formula, case, functional, remark, isotropic average Tr(A)/3 of the ⁶⁹Ga hyperfine tensor [MHz], smallest-magnitude principal value of the ⁶⁹Ga hyperfine tensor [MHz], principal ⁶⁹Ga hyperfine coupling constant of intermediate magnitude [MHz], ⁶⁹Ga HFC tensor principal value of greatest magnitude [MHz]
"amorphous mixed oxide of indium, gallium and zinc in the atomic proportions 1:2:1", "Ga atom (neighbours O at 1.84, 1.91 and 1.96 Å; nearest metal Zn at 2.84 Å; 1.71 Å from the defect) with the most spin in its sphere at an O vacancy (charge +1; the missing O was bonded to 1 In and 2 Ga; nearest metals Ga at 1.7 Å, In at 2.7 Å, Ga at 2.9 Å, Ga at 3.0 Å and Zn at 3.1 Å)", HSE06 on r²SCAN geometries, not checked against measurements; a learned potential made the glass; this method's Ga and In couplings were 30 to 70% too small in two measured radicals; the isotropic part lacks core polarization; this form is never the stable one in HSE06, 3675, 3593, 3594, 3839
amorphous Ga-Zn-O with Ga:Zn = 5:1, "Ga atom (neighbours O at 1.82, 1.83, 1.86 and 1.89 Å; nearest metal Ga at 2.90 Å; 4.24 Å from the defect) at an O vacancy holding one H (charge 0; as H on metal; the missing O was bonded to 2 Ga and 1 Zn; nearest metals Ga at 1.7 Å, Ga at 1.8 Å, Zn at 2.4 Å, Ga at 2.9 Å and Ga at 3.1 Å)", HSE06 on r²SCAN geometries, not checked against measurements; a learned potential made the glass; this method's Ga and In couplings were 30 to 70% too small in two measured radicals; the isotropic part lacks core polarization; this form is never the stable one in HSE06, 20.7, 18.7, 19.3, 24.0
Ga₂O₃ in the amorphous phase, "Ga atom (neighbours O at 1.86, 1.91, 1.91 and 1.92 Å; nearest metal Ga at 2.82 Å; 1.78 Å from the defect) at an O vacancy holding one H (charge 0; as H on metal; the missing O was bonded to 3 Ga; nearest metals Ga at 1.4 Å, Ga at 1.8 Å, Ga at 2.6 Å, Ga at 3.4 Å and Ga at 3.5 Å)", r2SCAN meta-GGA, not checked against measurements; a learned potential made the glass; this method's Ga and In couplings were 30 to 70% too small in two measured radicals; the isotropic part lacks core polarization; this form is never the stable one in HSE06, 340, 308, 317, 396
InGaZnO₄ in a low-density amorphous state at 4.75 g/cm³, "Ga atom (neighbours O at 1.84, 1.84, 1.85 and 1.85 Å; nearest metal Ga at 2.88 Å; 5.58 Å from the defect) at an O vacancy (charge +1; the missing O was bonded to 1 In, 1 Ga and 2 Zn; nearest metals Zn at 2.1 Å, Ga at 2.2 Å, In at 2.4 Å, Zn at 2.9 Å and Zn at 2.9 Å)", LAK on r²SCAN geometries, not checked against measurements; a learned potential made the glass; the isotropic part lacks core polarization; this form is never the stable one in HSE06, 72.7, 69.4, 69.5, 79.3
"amorphous mixed oxide of indium, gallium and zinc in the atomic proportions 1:4:1", "Ga atom (neighbours O at 1.78, 1.85 and 1.85 Å; nearest metal In at 3.01 Å; 1.67 Å from the defect) at an O vacancy (charge +1; the missing O was bonded to 1 In, 1 Ga and 1 Zn; nearest metals Ga at 1.7 Å, In at 2.0 Å, Zn at 2.5 Å, Ga at 3.2 Å and Ga at 3.5 Å)", HSE06 on r²SCAN geometries, not checked against measurements; a learned potential made the glass; this method's Ga and In couplings were 30 to 70% too small in two measured radicals; the isotropic part lacks core polarization; this form is never the stable one in HSE06, 753, 698, 702, 859
amorphous Ga-Zn-O with Ga:Zn = 2:1, "Ga atom (neighbours O at 1.86, 1.86, 1.89 and 1.99 Å; nearest metal Ga at 3.05 Å; 3.23 Å from the defect) at an O vacancy (charge +1; the missing O was bonded to 3 Ga; nearest metals Ga at 1.6 Å, Ga at 1.9 Å, Ga at 2.1 Å, Zn at 3.2 Å and Ga at 3.2 Å)", r2SCAN meta-GGA, not checked against measurements; a learned potential made the glass; this method's Ga and In couplings were 30 to 70% too small in two measured radicals; the isotropic part lacks core polarization; this form is never the stable one in HSE06, 67.8, 64.7, 65.3, 73.4
amorphous Ga-Zn-O with Ga:Zn = 1:1, "Ga atom (neighbours O at 1.83, 1.86 and 1.97 Å; nearest metal Zn at 2.68 Å; 1.58 Å from the defect) with the most spin in its sphere at an O vacancy (charge +1; the missing O was bonded to 1 Ga and 2 Zn; nearest metals Ga at 1.6 Å, Zn at 1.8 Å, Zn at 2.3 Å, Ga at 3.1 Å and Ga at 3.5 Å)", LAK on r²SCAN geometries, not checked against measurements; a learned potential made the glass; the isotropic part lacks core polarization; this form is never the stable one in HSE06, 2122, 2044, 2044, 2280
"amorphous mixed oxide of indium, gallium and zinc in the atomic proportions 1:1:4", "Ga atom (neighbours O at 1.82, 1.86 and 1.90 Å; nearest metal In at 3.02 Å; 1.74 Å from the defect) with the most spin in its sphere at an O vacancy (charge +1; the missing O was bonded to 1 In, 1 Ga and 1 Zn; nearest metals Ga at 1.7 Å, In at 2.1 Å, Zn at 2.4 Å, In at 3.5 Å and In at 3.5 Å)", LAK on r²SCAN geometries, not checked against measurements; a learned potential made the glass; it may ionize in a larger cell; the isotropic part lacks core polarization; this form is never the stable one in HSE06, 1767, 1705, 1711, 1885
amorphous In-Ga-O with In:Ga = 1:1, "Ga atom (neighbours O at 1.84, 1.95, 2.02 and 2.06 Å; nearest metal Ga at 2.73 Å; 1.74 Å from the defect) with the most spin in its sphere at an O vacancy (charge +1; the missing O was bonded to 1 In and 2 Ga; nearest metals Ga at 1.7 Å, Ga at 1.8 Å, In at 2.5 Å, In at 3.5 Å and In at 3.8 Å)", r2SCAN meta-GGA, not checked against measurements; a learned potential made the glass; this method's Ga and In couplings were 30 to 70% too small in two measured radicals; the isotropic part lacks core polarization; this form is never the stable one in HSE06, 1307, 1252, 1253, 1416
"amorphous mixed oxide of indium, gallium and zinc in the atomic proportions 2:3:1", "Ga atom (neighbours O at 1.80, 1.87, 1.87 and 1.89 Å; nearest metal Ga at 3.11 Å; 4.17 Å from the defect) at an O vacancy (charge +1; the missing O was bonded to 2 In, 1 Ga and 1 Zn; nearest metals In at 1.9 Å, Zn at 2.2 Å, In at 2.4 Å, Ga at 2.6 Å and Ga at 3.7 Å)", HSE06 on r²SCAN geometries, not checked against measurements; a learned potential made the glass; it may ionize in a larger cell; this method's Ga and In couplings were 30 to 70% too small in two measured radicals; the isotropic part lacks core polarization; this form is never the stable one in HSE06, 78.3, 75.3, 75.7, 83.9
amorphous In-Ga-O with In:Ga = 1:5, "Ga atom (neighbours O at 1.85, 1.86, 1.90 and 1.92 Å; H at 2.06 Å; nearest metal Ga at 3.00 Å; 2.06 Å from the defect) at an O vacancy holding two H (charge +1; as two H on metals; the missing O was bonded to 1 In and 3 Ga; nearest metals Ga at 2.1 Å, Ga at 2.3 Å, In at 2.3 Å, Ga at 2.9 Å and In at 3.6 Å)", LAK on r²SCAN geometries, a learned potential made the glass; the structure isn't a minimum in HSE06; the isotropic part lacks core polarization; this form is never the stable one in HSE06, -133, -114, -141, -145
amorphous In-Ga-O with In:Ga = 2:1, "Ga atom (neighbours O at 1.84, 1.85, 1.90 and 2.00 Å; nearest metal In at 3.03 Å; 1.97 Å from the defect) at an O vacancy (charge +1; the missing O was bonded to 1 In and 2 Ga; nearest metals Ga at 2.0 Å, In at 2.1 Å, Ga at 2.6 Å, Ga at 2.9 Å and In at 3.6 Å)", r2SCAN meta-GGA, not checked against measurements; a learned potential made the glass; the structure isn't a minimum in HSE06; it may ionize in a larger cell; this method's Ga and In couplings were 30 to 70% too small in two measured radicals; the isotropic part lacks core polarization; this form is never the stable one in HSE06, 531, 511, 516, 566